Calculated properties

Within r2SCAN meta-GGA, K2SnF6 (P-31m) is found to have a softest optical mode frequency at q = 0 (negative if unstable) of -44.23 cm-1, a mean electronic dielectric constant ε∞ of 1.905, a static refractive index n(0) averaged over directions of 1.380 and an extraordinary minus ordinary refractive index of -0.005.

In3Al2Sb3As2 (R3m) (at 1.5 gigapascals) was studied in r2SCAN meta-GGA, where its softest optical mode frequency at q = 0 (negative if unstable) equals 27.52 cm-1.

Within DFT (PBEsol), Pt3Pd3Ge2Si (P-6) is found to have a softest optical mode frequency at q = 0 (negative if unstable) of 51.36 cm-1, an ab-plane electron-phonon resistivity at 300 K of 24.10 μΩ cm, a c-axis electron-phonon resistivity at 300 K of 17.62 μΩ cm, a total EPC strength λ of 0.277 and an electronic MFP λe (T = 300 K) of 11.24 nm.

Within r2SCAN meta-GGA, TaPt (Pmma) is found to have a softest optical mode frequency at q = 0 (negative if unstable) of 56.43 cm-1.

Ti2Ni3 (C2/m) (with the lattice vectors of Ti2Au3) was studied in MACE-MPA-0 (machine-learned potential), where its softest optical mode frequency at q = 0 (negative if unstable) equals 56.93 cm-1.

SrGeCl6 (Fm-3m) was studied in HISS, where its softest optical mode frequency at q = 0 (negative if unstable) equals -49.36 cm-1.

La2HfZrO7 (Cm) (at 5 gigapascals) was studied in DFT (PBEsol), where its softest optical mode frequency at q = 0 (negative if unstable) equals 99.89 cm-1, its mean electronic dielectric constant ε∞ equals 5.289 and its static refractive index n(0) averaged over directions equals 2.300.

Within DFT (PBEsol), LuAuO2 (P63/mmc) is found to have a softest optical mode frequency at q = 0 (negative if unstable) of 22.10 cm-1.